DFT results

formula & symmetry & theory & result \\
\hline
KCr3S3 & P63/m & r2SCAN shifted to the HSE06 gap & refractive index in the long-wavelength limit 2.65; high-frequency dielectric constant 7.03; n at 589 nm 3.42; static electronic birefringence 0.440; optical birefringence at 589 nm 1.976; direct absorption onset at α = 1 μm⁻¹ 1.88 eV \\
K2SrU2O7 & I4/mmm & r2SCAN+U shifted to the HSE06 gap & refractive index in the long-wavelength limit 1.89; high-frequency dielectric constant 3.56; n at 589 nm 1.92; static electronic birefringence 0.066; optical birefringence at 589 nm 0.067; Vd 33 \\